Relaxed structures from a DFT study of interstitial O near the interface of amorphous HfO2 on amorphous In2O3

They can include metastable forms and reference structures, such as a clean host or a free molecule. Learned potentials proposed many of the starting structures, and made any amorphous part.

A periodic cell (Hf40In52O159, charge +1, net moment 1 μB), relaxed in r2SCAN:
251
Lattice="11 0 0 0 11 0 0 0 26.2338" pbc="T T T"
O 10.876 9.504 0.003
Hf 7.718 8.129 0.214
Hf 5.699 5.419 0.348
O 9.539 7.149 0.257
O 5.82 9.432 0.294
O 10.99 4.594 0.443
In 1.852 5.677 0.5
O 3.979 6.376 0.494
In 9.816 0.238 0.635
O 1.05 0.853 0.571
O 7.716 0.898 0.747
O 2.717 3.679 1.001
O 2.758 9.701 1.095
In 4.212 8.254 1.311
In 5.719 0.323 1.404
In 0.758 2.918 1.423
O 3.778 1.274 1.6
O 6.64 7.072 1.63
O 8.679 9.36 1.648
O 9.898 1.998 1.896
In 10.767 8.305 1.861
O 1.592 7.241 2.017
In 7.912 2.862 2.06
O 5.606 4.567 2.142
In 2.114 0.164 2.444
O 6.095 1.994 2.654
In 4.188 3.058 2.714
O 1.025 4.778 2.943
O 0.22 10.159 3.053
O 8.225 4.669 3.194
O 1.373 1.965 3.304
O 4.327 7.468 3.316
In 7.526 9.179 3.321
O 5.655 10.168 3.263
In 6.427 5.973 3.478
In 10.156 5.342 3.63
In 2.401 6.408 3.735
O 10.049 7.455 3.719
In 10.293 1.426 3.918
O 8.253 1.947 4.089
O 3.51 4.512 4.192
O 7.165 7.596 4.514
O 2.708 10.544 4.482
In 6.359 0.935 4.569
O 4.353 2 4.662
In 1.565 3.614 4.692
O 10.415 3.419 4.764
In 4.291 9.04 4.777
In 0.82 9.557 5.009
O 7.918 10.392 4.955
O 2.29 8.018 5.19
In 8.276 3.637 5.399
O 6.403 5.028 5.432
O 1.309 5.577 5.635
In 8.956 7.532 5.634
O 10.738 0.446 5.679
O 9.268 5.51 5.745
In 4.808 3.703 5.835
In 3.192 0.861 6.105
O 6.721 2.411 6.226
O 5.131 10.708 6.169
O 1.838 2.564 6.464
O 4.683 7.891 6.549
O 10.404 8.864 6.462
In 9.019 10.533 6.659
In 2.704 6.723 6.906
In 10.791 4.988 7.093
In 6.054 6.31 7.178
O 4.192 5.171 7.27
O 7.654 7.806 7.264
In 0.327 1.566 7.519
O 4.203 2.303 7.468
O 9.713 3.106 7.48
O 1.879 10.895 7.57
In 5.966 1.255 7.778
In 5.746 9.261 7.873
O 7.419 10.712 8.074
O 1.562 4.981 8.258
O 10.128 0.072 8.392
O 10.306 6.519 8.436
O 1.882 7.791 8.472
In 0.37 9.223 8.544
In 2.968 3.561 8.551
O 7.32 5.087 8.607
O 4.697 10.87 8.966
In 8.395 7.057 9.135
O 5.852 7.551 9.079
In 8.49 3.251 9.2
O 1.46 2.138 9.389
In 2.658 0.285 9.546
O 6.558 2.323 9.515
O 9.591 8.831 9.713
In 1.116 6.286 9.775
O 10.239 4.296 10.001
In 8.636 10.738 9.996
O 4.013 4.134 10.221
In 5.987 4.495 10.164
O 1.354 9.935 10.388
O 9.322 1.794 10.586
O 9.863 5.359 10.709
In 5.59 0.752 10.783
O 6.658 9.944 10.806
In 0.395 2.759 11.148
In 5.626 7.961 11.123
O 7.872 7.316 11.18
O 3.452 7.371 11.207
O 3.619 1.041 11.274
O 7.742 4.188 11.287
O 1.597 4.75 11.428
O 0.516 7.229 11.493
O 5.686 5.887 11.727
In 9.679 8.259 11.827
In 1.991 8.683 11.925
In 3.613 5.389 12.003
O 8.992 10.278 12.074
In 8.259 2.555 12.421
O 6.688 1.174 12.453
In 7.626 5.848 12.722
O 1.078 1.617 12.816
O 10.239 3.619 12.798
In 0.191 5.504 12.923
In 3.138 2.131 12.976
O 4.414 3.696 13.128
O 5.782 8.631 13.15
In 7.099 10.234 13.177
O 0.184 9.033 13.337
O 9.471 6.765 13.391
O 3.137 9.122 13.57
In 10.207 10.814 13.674
O 9.253 1.602 14.024
O 7.177 3.475 14.161
O 1.518 4.058 14.22
O 3.954 6.103 14.153
O 3.68 0.997 14.607
Hf 0.154 2.66 14.575
O 6.691 6.017 14.577
O 8.767 9.367 14.645
O 0.768 6.479 14.731
Hf 4.514 8.111 14.738
Hf 5.382 4.323 14.817
In 2.229 10.465 14.845
O 6.882 0.356 15.13
O 0.486 0.56 15.183
Hf 10.46 7.995 15.163
Hf 2.408 5.529 15.52
Hf 7.929 2.222 15.619
O 9.68 3.643 15.625
O 1.2 8.859 15.733
O 6.213 8.457 15.796
O 3.567 3.875 15.92
O 3.857 9.765 16.101
Hf 4.925 0.636 16.213
O 5.889 2.618 16.265
O 9.204 6.533 16.252
O 3.345 7.206 16.334
Hf 7.138 6.84 16.451
Hf 8.052 10.073 16.495
O 9.131 0.823 16.578
O 0.903 2.481 16.588
O 5.688 5.364 16.712
O 10.011 9.331 16.881
Hf 9.396 4.739 17.27
Hf 0.09 0.814 17.417
O 1.723 5.086 17.369
Hf 2.277 8.549 17.393
O 8.039 3.24 17.468
O 6.25 10.737 17.487
O 3.646 1.193 17.628
Hf 2.563 3.159 17.652
O 7.806 8.376 17.763
O 1.493 10.44 17.886
Hf 6.241 3.997 18.012
O 0.653 7.505 18.112
O 7.648 5.624 18.24
O 4.394 3.466 18.556
O 10.599 4.471 18.784
Hf 9.92 8.634 18.815
O 8.483 10.387 18.815
O 10.059 1.593 19.043
O 1.481 1.707 18.951
Hf 6.568 9.689 19.137
O 3.165 9.08 19.201
Hf 2.915 0.183 19.376
Hf 1.195 5.85 19.36
O 5.824 7.858 19.361
O 3.132 6.306 19.549
O 2.123 3.921 19.641
O 9.05 7.21 19.898
O 4.962 10.746 19.91
Hf 0.225 2.956 20.141
O 6.135 4.474 20.084
Hf 7.142 6.412 20.203
O 10.499 9.925 20.245
Hf 8.939 0.609 20.434
Hf 4.088 3.687 20.529
Hf 4.02 7.693 20.497
O 7.204 1.812 20.6
O 0.495 7.44 20.629
O 3.661 1.722 20.787
O 7.187 10.256 21.065
O 0.274 4.924 21.186
O 1.92 10.778 21.212
O 8.424 5.147 21.286
O 9.575 2.5 21.358
Hf 5.621 0.794 21.536
O 5.474 6.661 21.48
Hf 0.844 9.116 21.716
Hf 7.447 3.504 21.84
Hf 9.899 6.541 21.833
O 1.083 2.484 21.999
O 3.189 4.734 21.984
O 7.796 7.603 21.994
O 2.781 8.097 22.027
O 5.369 2.865 22.154
O 9.329 0.134 22.383
O 10.014 8.533 22.629
O 4.259 10.937 22.734
Hf 2.468 1.08 22.822
Hf 8.054 9.565 22.889
Hf 1.317 4.455 23.018
O 6.451 4.803 23.195
O 0.677 6.479 23.184
Hf 10.227 1.802 23.299
Hf 6.453 6.827 23.355
O 6.789 0.345 23.534
O 8.207 2.808 23.537
Hf 4.437 4.411 23.621
O 6.158 8.857 23.633
O 0.813 0.616 23.841
O 2.992 2.835 23.817
O 1.158 9.059 23.806
O 9.253 6.28 23.893
O 4.53 6.461 23.906
O 10.763 3.668 24.026
Hf 2.618 7.328 23.979
O 2.495 5.236 24.52
Hf 5.025 10.314 24.535
Hf 10.479 7.879 24.672
O 8.592 9.014 24.796
O 3.142 0.445 24.861
O 3.523 8.915 24.93
O 9.348 1.147 25.037
Hf 7.418 1.783 25.106
In 9.412 4.767 25.347
O 6.891 6.575 25.377
O 5.006 3.863 25.5
Hf 1.764 10.121 25.535
O 5.483 1.11 25.604
O 1.285 7.379 25.594
In 3.551 2.248 25.88
O 7.794 3.672 26.228

A periodic cell (Hf40In52O159, charge +1, net moment 1 μB), relaxed in r2SCAN:
251
Lattice="11 0 0 0 11 0 0 0 26.2338" pbc="T T T"
O 10.876 9.503 0.004
Hf 7.717 8.136 0.21
Hf 5.672 5.434 0.343
O 9.534 7.149 0.256
O 5.826 9.445 0.283
O 10.99 4.594 0.441
In 1.843 5.687 0.509
O 3.961 6.396 0.502
In 9.82 0.24 0.631
O 1.054 0.847 0.573
O 7.718 0.896 0.747
O 2.716 3.682 1.001
O 2.771 9.69 1.101
In 4.251 8.264 1.339
In 5.72 0.33 1.399
In 0.76 2.918 1.423
O 3.777 1.274 1.598
O 6.604 7.108 1.637
O 8.676 9.354 1.652
O 9.9 1.996 1.894
In 10.753 8.306 1.867
O 1.565 7.237 2.032
In 7.915 2.86 2.058
O 5.598 4.575 2.133
In 2.116 0.156 2.444
O 6.093 1.999 2.654
In 4.184 3.06 2.71
O 1.023 4.77 2.942
O 0.214 10.159 3.055
O 8.225 4.67 3.179
O 5.642 10.16 3.25
O 1.373 1.956 3.302
O 4.312 7.466 3.336
In 7.509 9.164 3.317
In 6.434 5.96 3.475
In 10.153 5.334 3.632
In 2.391 6.407 3.742
O 10.038 7.448 3.724
In 10.292 1.415 3.913
O 8.251 1.941 4.088
O 3.506 4.507 4.192
O 7.154 7.584 4.517
O 2.698 10.534 4.483
In 6.352 0.927 4.563
O 4.343 1.99 4.657
In 1.564 3.605 4.688
O 10.415 3.41 4.758
In 4.279 9.031 4.795
O 7.905 10.383 4.949
In 0.81 9.549 5.011
O 2.278 8.01 5.208
In 8.28 3.615 5.417
O 6.402 5.01 5.429
O 1.297 5.566 5.636
In 8.95 7.519 5.634
O 10.727 0.435 5.678
O 9.263 5.497 5.747
In 4.803 3.69 5.832
In 3.181 0.855 6.101
O 6.707 2.394 6.222
O 5.12 10.694 6.165
O 1.824 2.56 6.466
O 10.395 8.854 6.465
O 4.67 7.879 6.571
In 9.007 10.519 6.655
In 2.684 6.71 6.92
In 10.783 4.955 7.09
In 6.046 6.293 7.169
O 4.179 5.159 7.265
O 7.641 7.805 7.253
O 9.675 3.08 7.445
In 0.315 1.553 7.514
O 4.189 2.29 7.468
O 1.871 10.884 7.566
In 5.952 1.238 7.774
In 5.748 9.244 7.88
O 7.412 10.701 8.074
O 1.549 4.987 8.261
O 10.12 0.059 8.389
O 10.275 6.522 8.409
In 2.959 3.562 8.547
O 1.859 7.775 8.49
In 0.366 9.223 8.549
O 7.305 5.074 8.591
O 4.691 10.851 8.965
In 8.356 7.057 9.135
O 5.883 7.534 9.092
In 8.469 3.221 9.195
O 1.457 2.131 9.382
In 2.655 0.284 9.539
O 6.539 2.308 9.513
O 9.59 8.814 9.718
In 1.095 6.272 9.799
O 10.24 4.208 9.906
In 8.635 10.721 10.002
O 4.008 4.142 10.214
In 5.986 4.49 10.163
O 1.352 9.94 10.391
O 9.96 5.389 10.485
O 9.309 1.758 10.587
In 5.589 0.732 10.78
O 6.661 9.928 10.803
In 0.391 2.764 11.138
In 5.64 7.948 11.139
O 7.887 7.295 11.191
O 3.474 7.38 11.218
O 3.619 1.033 11.267
O 7.752 4.179 11.264
O 1.6 4.747 11.429
O 0.54 7.239 11.522
O 5.696 5.872 11.738
In 9.688 8.248 11.835
In 2.006 8.694 11.924
In 3.618 5.392 12
O 8.988 10.261 12.083
In 8.255 2.546 12.402
O 6.682 1.164 12.451
In 7.649 5.814 12.722
O 1.082 1.64 12.814
O 10.233 3.645 12.768
In 0.214 5.513 12.939
In 3.146 2.127 12.965
O 4.407 3.7 13.128
O 5.781 8.635 13.158
In 7.1 10.231 13.186
O 9.484 6.75 13.392
O 0.184 9.041 13.353
O 3.138 9.134 13.575
In 10.198 10.816 13.681
O 9.259 1.617 14.011
O 7.178 3.484 14.142
O 1.506 4.081 14.226
O 3.964 6.109 14.161
O 3.682 1.004 14.604
Hf 0.154 2.671 14.569
O 6.71 6.018 14.577
O 0.78 6.498 14.745
Hf 4.513 8.121 14.744
O 8.764 9.368 14.657
Hf 5.383 4.336 14.812
In 2.229 10.475 14.849
O 6.886 0.366 15.129
O 0.486 0.571 15.178
Hf 10.471 8.008 15.172
Hf 2.415 5.54 15.529
Hf 7.93 2.236 15.608
O 9.678 3.658 15.613
O 1.206 8.872 15.744
O 6.21 8.462 15.802
O 3.566 3.881 15.918
O 3.86 9.777 16.104
Hf 4.927 0.647 16.211
O 5.892 2.632 16.254
O 9.214 6.547 16.258
O 3.348 7.217 16.341
Hf 7.143 6.848 16.445
Hf 8.055 10.089 16.5
O 9.133 0.84 16.57
O 0.9 2.489 16.583
O 5.687 5.376 16.708
O 10.022 9.361 16.889
Hf 9.4 4.748 17.267
Hf 0.09 0.817 17.413
O 1.726 5.094 17.373
Hf 2.28 8.557 17.403
O 8.039 3.251 17.459
O 6.25 10.746 17.486
O 3.649 1.204 17.627
Hf 2.563 3.164 17.651
O 7.814 8.386 17.762
O 1.502 10.45 17.889
Hf 6.242 4.008 18.006
O 0.654 7.515 18.117
O 7.65 5.632 18.236
O 4.394 3.478 18.552
O 10.6 4.477 18.782
Hf 9.918 8.643 18.814
O 8.479 10.4 18.813
O 1.482 1.716 18.947
O 10.062 1.597 19.04
Hf 6.567 9.697 19.137
O 3.169 9.088 19.209
Hf 2.918 0.192 19.378
Hf 1.196 5.856 19.363
O 5.828 7.864 19.365
O 2.124 3.928 19.641
O 3.133 6.314 19.55
O 9.054 7.213 19.898
O 4.964 10.757 19.908
Hf 0.226 2.961 20.139
O 6.137 4.481 20.08
Hf 7.145 6.418 20.202
O 10.497 9.929 20.246
Hf 8.939 0.617 20.433
Hf 4.088 3.694 20.526
Hf 4.023 7.697 20.502
O 7.204 1.817 20.599
O 0.499 7.445 20.635
O 3.662 1.731 20.784
O 7.187 10.26 21.063
O 0.275 4.93 21.185
O 1.921 10.783 21.21
O 8.425 5.152 21.287
O 9.576 2.506 21.354
Hf 5.622 0.8 21.537
O 5.478 6.663 21.485
Hf 0.846 9.121 21.719
Hf 7.449 3.508 21.838
Hf 9.899 6.547 21.834
O 1.084 2.49 21.998
O 3.19 4.74 21.984
O 7.798 7.609 21.992
O 2.783 8.098 22.032
O 5.37 2.871 22.152
O 9.328 0.139 22.381
O 10.014 8.539 22.631
O 4.258 10.942 22.732
Hf 2.466 1.083 22.823
Hf 8.053 9.57 22.887
Hf 1.316 4.459 23.019
O 6.455 4.803 23.198
O 0.67 6.481 23.192
Hf 10.227 1.806 23.297
Hf 6.464 6.826 23.358
O 6.788 0.346 23.529
O 8.207 2.805 23.532
Hf 4.439 4.414 23.619
O 6.16 8.857 23.634
O 0.811 0.619 23.836
O 2.993 2.837 23.817
O 1.159 9.06 23.808
O 9.242 6.286 23.892
O 4.539 6.46 23.918
O 10.761 3.672 24.023
Hf 2.622 7.33 23.984
O 2.496 5.24 24.52
Hf 5.027 10.317 24.532
Hf 10.48 7.883 24.672
O 8.591 9.02 24.797
O 3.14 0.444 24.863
O 3.527 8.919 24.923
O 9.351 1.147 25.034
Hf 7.422 1.787 25.106
In 9.41 4.772 25.347
O 6.891 6.574 25.387
O 4.999 3.872 25.502
Hf 1.772 10.111 25.543
O 5.484 1.119 25.599
O 1.287 7.387 25.596
In 3.549 2.249 25.879
O 7.804 3.66 26.222

A periodic cell (Hf40In52O159, charge +1, net moment 1 μB), relaxed in r2SCAN:
251
Lattice="11 0 0 0 11 0 0 0 26.2338" pbc="T T T"
O 10.885 9.494 0.006
O 9.529 7.145 0.248
Hf 7.722 8.151 0.196
O 5.847 9.467 0.246
Hf 5.608 5.473 0.325
O 10.994 4.591 0.424
In 1.827 5.702 0.539
O 3.92 6.447 0.521
In 9.834 0.237 0.619
O 1.066 0.828 0.571
O 7.728 0.888 0.74
O 2.721 3.686 0.993
O 2.802 9.662 1.112
In 5.726 0.341 1.381
In 0.767 2.913 1.412
In 4.335 8.287 1.409
O 3.777 1.27 1.585
O 6.532 7.187 1.644
O 8.679 9.351 1.642
O 9.908 1.995 1.879
In 10.734 8.316 1.882
In 7.92 2.852 2.037
O 5.584 4.596 2.102
O 1.515 7.221 2.072
In 2.126 0.138 2.442
O 6.095 2.006 2.641
In 4.188 3.059 2.689
O 1.002 4.734 2.92
O 8.211 4.667 3.138
O 0.212 10.157 3.066
O 5.625 10.13 3.189
O 1.368 1.938 3.289
In 7.49 9.141 3.292
O 4.287 7.439 3.383
In 6.42 5.952 3.463
In 10.139 5.321 3.603
O 9.979 7.433 3.697
In 2.367 6.406 3.774
In 10.289 1.405 3.895
O 8.252 1.937 4.068
O 3.502 4.487 4.173
In 6.348 0.9 4.547
O 7.11 7.578 4.508
O 2.705 10.513 4.464
O 4.349 1.967 4.63
In 1.569 3.581 4.663
O 10.416 3.395 4.791
In 4.261 8.995 4.835
O 7.908 10.373 4.912
In 0.822 9.565 5.035
O 2.258 8.008 5.263
In 8.257 3.599 5.407
O 6.387 4.993 5.415
O 1.287 5.56 5.583
In 8.924 7.513 5.607
O 10.719 0.435 5.665
O 9.227 5.488 5.68
In 4.798 3.664 5.804
In 3.221 0.825 6.083
O 5.129 10.634 6.113
O 6.701 2.367 6.192
O 1.86 2.527 6.431
O 10.373 8.839 6.451
O 4.627 7.843 6.63
In 9.007 10.517 6.627
In 10.757 4.908 6.993
In 2.623 6.687 6.982
O 4.159 5.126 7.247
In 6.02 6.263 7.166
O 7.596 7.831 7.193
In 0.32 1.557 7.478
O 4.227 2.259 7.456
O 9.69 3.079 7.49
O 1.872 10.83 7.495
In 6.03 1.304 7.834
In 5.78 9.239 7.835
O 7.422 10.709 8.039
O 1.532 4.948 8.17
O 10.138 0.058 8.364
O 10.062 6.322 8.398
In 2.98 3.567 8.483
In 0.354 9.21 8.53
O 7.267 5.04 8.592
O 1.672 7.63 8.554
O 4.699 10.82 8.909
In 8.262 7.098 9.098
O 5.962 7.531 9.091
O 1.53 2.095 9.309
In 8.739 3.478 9.368
In 2.67 0.254 9.451
O 6.565 2.222 9.64
O 9.558 8.819 9.678
In 0.719 6.016 9.752
In 8.638 10.757 9.955
In 5.991 4.359 10.147
O 3.991 4.089 10.203
O 10.445 4.327 10.191
O 1.346 9.954 10.335
O 9.297 1.739 10.627
O 6.705 9.858 10.746
In 5.547 0.592 10.761
In 0.468 2.782 11.021
In 5.698 7.909 11.14
O 8.002 7.204 11.2
O 3.578 7.408 11.233
O 3.573 0.912 11.259
O 7.759 4.117 11.259
O 0.509 7.228 11.429
O 1.662 4.772 11.583
O 5.752 5.818 11.707
In 9.721 8.325 11.796
In 2.057 8.687 11.806
In 3.676 5.401 11.953
O 8.962 10.299 12.082
In 8.005 2.363 12.328
O 6.482 1.012 12.535
In 7.709 5.798 12.722
O 1.044 1.804 12.794
O 9.96 3.497 12.788
In 3.178 2.094 12.9
In 0.465 5.787 13.023
O 4.391 3.692 13.122
O 9.632 4.729 13.194
O 5.857 8.553 13.165
O 0.362 9.198 13.273
In 7.137 10.155 13.273
O 9.583 7.11 13.51
O 3.197 9.083 13.513
In 10.252 10.885 13.605
O 9.255 1.656 13.987
O 7.122 3.389 14.09
O 4.026 6.088 14.192
O 1.362 4.179 14.319
O 3.643 1.004 14.582
O 6.834 5.937 14.595
Hf 0.181 2.658 14.688
Hf 4.522 8.112 14.735
O 8.838 9.491 14.701
In 2.226 10.426 14.732
Hf 5.387 4.319 14.8
O 0.905 6.649 14.833
O 6.897 0.384 15.162
O 0.518 0.586 15.16
Hf 10.468 8.072 15.199
Hf 7.921 2.259 15.618
O 9.666 3.644 15.65
Hf 2.468 5.55 15.59
O 6.238 8.449 15.772
O 1.21 8.959 15.778
O 3.56 3.852 15.91
O 3.871 9.785 16.06
Hf 4.907 0.638 16.194
O 5.889 2.654 16.26
O 9.278 6.584 16.291
Hf 7.174 6.857 16.436
O 3.376 7.237 16.36
Hf 8.075 10.148 16.545
O 9.145 0.895 16.574
O 0.899 2.467 16.619
O 5.683 5.403 16.691
O 10.069 9.49 16.96
Hf 9.4 4.765 17.293
Hf 0.088 0.757 17.436
O 1.761 5.088 17.406
Hf 2.295 8.583 17.405
O 8.027 3.271 17.477
O 6.225 10.736 17.485
O 3.655 1.2 17.627
Hf 2.576 3.139 17.678
O 7.854 8.404 17.745
Hf 6.231 4.036 17.997
O 1.522 10.441 17.96
O 0.675 7.525 18.118
O 7.654 5.653 18.229
O 4.398 3.479 18.56
O 10.614 4.478 18.784
Hf 9.945 8.644 18.833
O 8.456 10.432 18.816
O 10.084 1.579 19.044
O 1.5 1.712 18.96
Hf 6.561 9.703 19.143
O 3.216 9.08 19.208
Hf 2.936 0.189 19.402
Hf 1.215 5.859 19.378
O 5.848 7.86 19.368
O 3.152 6.299 19.577
O 2.133 3.922 19.656
O 9.063 7.209 19.897
O 4.977 10.768 19.921
Hf 0.24 2.956 20.144
O 6.141 4.494 20.078
Hf 7.154 6.423 20.211
O 10.489 9.93 20.26
Hf 8.937 0.625 20.439
Hf 4.098 3.699 20.536
Hf 4.038 7.693 20.518
O 7.207 1.821 20.603
O 0.505 7.455 20.635
O 3.667 1.736 20.798
O 7.192 10.257 21.067
O 0.289 4.937 21.186
O 1.929 10.774 21.214
O 9.583 2.509 21.346
O 8.438 5.151 21.286
O 5.492 6.668 21.506
Hf 5.634 0.804 21.556
Hf 0.855 9.121 21.737
Hf 7.459 3.51 21.836
Hf 9.905 6.549 21.837
O 1.091 2.491 22
O 3.201 4.746 21.992
O 7.811 7.609 21.988
O 2.789 8.084 22.041
O 5.378 2.877 22.156
O 9.329 0.142 22.382
O 10.022 8.541 22.638
O 4.259 10.938 22.73
Hf 2.473 1.08 22.831
Hf 8.059 9.572 22.883
Hf 1.322 4.461 23.027
O 6.471 4.798 23.203
O 0.662 6.478 23.206
Hf 10.236 1.805 23.293
Hf 6.498 6.816 23.374
O 6.788 0.341 23.515
O 8.214 2.792 23.518
Hf 4.451 4.411 23.62
O 6.175 8.846 23.636
O 0.813 0.613 23.823
O 3 2.835 23.819
O 1.17 9.053 23.816
O 9.22 6.293 23.886
O 10.759 3.676 24.015
O 4.571 6.448 23.959
Hf 2.639 7.323 24
O 2.504 5.241 24.519
Hf 5.037 10.312 24.531
Hf 10.487 7.882 24.677
O 8.6 9.029 24.797
O 3.142 0.434 24.867
O 3.541 8.919 24.907
O 9.362 1.139 25.025
Hf 7.436 1.787 25.103
In 9.408 4.779 25.342
O 6.905 6.562 25.411
O 4.993 3.882 25.508
O 5.49 1.133 25.582
O 1.298 7.394 25.604
Hf 1.797 10.084 25.564
In 3.549 2.246 25.874
O 7.832 3.628 26.199

A periodic cell (Hf40In52O159, charge +2), relaxed in r2SCAN:
251
Lattice="11 0 0 0 11 0 0 0 26.2338" pbc="T T T"
O 7.77 3.698 0.01
O 10.87 9.502 -0.003
Hf 7.706 8.119 0.244
O 9.547 7.147 0.266
O 5.812 9.396 0.307
Hf 5.771 5.368 0.379
In 1.884 5.641 0.436
O -0.001 4.595 0.459
O 4.029 6.318 0.48
O 1.05 0.865 0.553
In 9.803 0.223 0.654
O 7.712 0.899 0.755
O 2.715 3.665 1.006
O 2.719 9.716 1.09
In 4.133 8.231 1.219
In 5.735 0.283 1.427
In 0.752 2.905 1.399
O 3.79 1.255 1.6
O 6.731 6.978 1.634
O 8.667 9.353 1.671
In 10.781 8.286 1.836
O 9.898 1.995 1.885
O 1.657 7.247 1.923
In 7.906 2.843 2.067
O 5.607 4.548 2.187
In 2.111 0.187 2.438
O 6.087 1.971 2.67
In 4.181 3.041 2.721
O 1.019 4.864 2.996
O 0.184 10.224 2.998
O 8.235 4.647 3.19
O 1.395 2.007 3.289
O 4.365 7.484 3.257
O 5.713 10.143 3.299
In 7.624 9.153 3.421
In 6.472 5.973 3.502
In 10.131 5.413 3.648
In 2.468 6.394 3.633
O 10.193 7.544 3.783
In 10.31 1.423 3.901
O 8.257 1.918 4.082
O 3.488 4.511 4.193
O 2.665 10.532 4.48
In 6.348 0.928 4.579
O 7.345 7.525 4.563
O 4.321 1.991 4.67
O 10.427 3.397 4.738
In 1.543 3.64 4.714
In 4.279 9.067 4.703
In 0.742 9.489 4.905
O 7.881 10.415 5.025
O 2.252 7.984 5.056
In 8.272 3.607 5.367
O 6.351 5.05 5.458
O 10.748 0.475 5.681
O 9.258 5.441 5.659
In 4.783 3.703 5.828
O 1.294 5.527 5.782
In 9.013 7.456 5.928
In 3.165 0.85 6.112
O 6.705 2.422 6.218
O 5.105 10.719 6.189
O 1.829 2.611 6.519
O 4.62 7.913 6.488
O 10.419 8.949 6.469
In 9.027 10.6 6.674
In 2.689 6.802 6.787
In 10.744 4.988 7.142
O 4.069 5.186 7.243
In 5.952 6.33 7.174
O 7.46 7.915 7.314
In 0.323 1.555 7.533
O 4.194 2.327 7.47
O 9.675 3.102 7.496
O 1.89 10.91 7.596
In 5.948 1.284 7.79
In 5.714 9.287 7.844
O 9.931 6.705 7.931
O 7.422 10.783 8.11
O 10.142 0.065 8.428
O 1.854 7.725 8.422
In 2.884 3.573 8.47
O 1.322 4.909 8.541
In 0.338 9.158 8.546
O 7.242 5.131 8.599
O 4.695 10.894 8.991
In 8.296 7.091 9.134
O 5.646 7.58 9.1
In 8.44 3.301 9.187
O 1.445 2.128 9.406
O 6.493 2.4 9.537
In 2.644 0.286 9.566
O 9.554 8.818 9.701
O 10.323 4.478 9.889
In 1.808 6.305 9.979
In 8.634 10.762 9.986
O 3.899 4.401 10.109
In 5.92 4.533 10.152
O 1.378 9.87 10.372
O 9.326 1.891 10.558
O 9.859 5.465 10.587
In 5.572 0.774 10.8
O 6.653 9.962 10.837
In 0.389 2.797 11.128
In 5.648 7.986 11.132
O 7.772 4.262 11.229
O 3.301 7.266 11.224
O 7.828 7.329 11.18
O 3.602 1.112 11.273
O 0.484 7.17 11.384
O 1.654 4.705 11.556
O 5.668 5.903 11.754
In 9.67 8.249 11.785
In 1.909 8.688 11.994
O 9.019 10.294 12.038
In 3.662 5.322 12.154
O 6.733 1.198 12.424
In 8.267 2.612 12.408
In 7.609 5.866 12.749
O 1.026 1.603 12.798
O 10.235 3.652 12.767
In 0.178 5.521 12.912
In 3.079 2.137 13.013
O 4.468 3.624 13.148
O 5.767 8.64 13.145
In 7.114 10.249 13.162
O 0.167 9.008 13.301
O 9.459 6.781 13.367
O 3.136 9.107 13.571
In 10.232 10.832 13.636
O 9.257 1.615 14
O 7.202 3.503 14.151
O 1.546 4.014 14.235
O 3.966 6.079 14.187
O 3.671 0.989 14.611
Hf 0.152 2.653 14.581
O 6.677 6.023 14.598
O 8.785 9.385 14.618
O 0.759 6.459 14.719
Hf 4.524 8.116 14.768
Hf 5.397 4.307 14.859
In 2.24 10.455 14.877
O 6.885 0.355 15.111
O 0.486 0.548 15.171
Hf 10.443 7.991 15.163
Hf 2.397 5.513 15.539
Hf 7.941 2.219 15.603
O 9.687 3.646 15.616
O 1.197 8.837 15.717
O 6.239 8.464 15.787
O 3.573 3.871 15.934
O 3.88 9.753 16.092
Hf 4.934 0.638 16.212
O 5.9 2.617 16.248
O 9.197 6.529 16.24
O 3.337 7.202 16.334
Hf 7.14 6.836 16.476
Hf 8.053 10.069 16.482
O 9.135 0.821 16.563
O 0.904 2.465 16.586
O 5.695 5.353 16.737
O 10.004 9.312 16.867
Hf 9.4 4.733 17.272
Hf 0.086 0.809 17.422
O 1.71 5.071 17.371
Hf 2.253 8.527 17.406
O 8.046 3.233 17.457
O 6.259 10.739 17.478
O 3.648 1.185 17.623
Hf 2.567 3.143 17.664
O 7.809 8.375 17.761
O 1.496 10.432 17.861
Hf 6.258 3.987 18.037
O 0.636 7.49 18.105
O 7.663 5.615 18.251
O 4.403 3.45 18.56
O 10.596 4.46 18.785
Hf 9.909 8.632 18.818
O 8.488 10.387 18.807
O 1.482 1.696 18.95
O 10.058 1.589 19.043
Hf 6.572 9.689 19.135
O 3.161 9.081 19.188
O 5.828 7.855 19.347
Hf 2.918 0.174 19.378
Hf 1.19 5.839 19.369
O 3.119 6.32 19.527
O 2.128 3.913 19.641
O 9.035 7.223 19.909
O 4.964 10.737 19.909
Hf 0.223 2.946 20.146
O 6.136 4.47 20.093
Hf 7.138 6.411 20.221
O 10.5 9.925 20.239
Hf 8.939 0.604 20.44
Hf 4.094 3.672 20.536
Hf 4.019 7.694 20.485
O 7.204 1.809 20.601
O 0.484 7.436 20.619
O 3.663 1.71 20.79
O 7.195 10.248 21.062
O 0.274 4.913 21.182
O 1.917 10.775 21.206
O 8.431 5.137 21.282
O 9.577 2.49 21.365
Hf 5.627 0.785 21.542
O 5.468 6.668 21.469
Hf 0.838 9.113 21.71
Hf 7.449 3.501 21.849
Hf 9.897 6.534 21.837
O 1.085 2.477 21.999
O 3.193 4.725 21.98
O 7.793 7.584 22.012
O 2.776 8.107 22.009
O 5.372 2.854 22.16
O 9.33 0.126 22.39
O 10.009 8.527 22.627
O 4.258 10.925 22.732
Hf 2.474 1.077 22.819
Hf 8.054 9.557 22.897
Hf 1.32 4.442 23.011
O 6.444 4.811 23.185
O 0.696 6.476 23.155
Hf 10.224 1.796 23.312
Hf 6.426 6.835 23.365
O 6.787 0.35 23.533
O 8.208 2.813 23.551
Hf 4.437 4.409 23.63
O 6.147 8.866 23.62
O 0.817 0.614 23.849
O 2.993 2.83 23.817
O 1.155 9.062 23.8
O 9.282 6.268 23.903
O 4.505 6.466 23.875
O 10.772 3.661 24.035
Hf 2.606 7.332 23.956
O 2.496 5.228 24.515
Hf 5.02 10.309 24.537
Hf 10.468 7.881 24.673
O 8.581 9.001 24.802
O 3.15 0.444 24.851
O 9.341 1.141 25.047
O 3.511 8.904 24.956
Hf 7.41 1.777 25.109
In 9.418 4.763 25.361
O 6.879 6.582 25.371
O 5.023 3.84 25.497
Hf 1.742 10.15 25.517
O 5.489 1.08 25.62
O 1.27 7.351 25.568
In 3.569 2.237 25.884
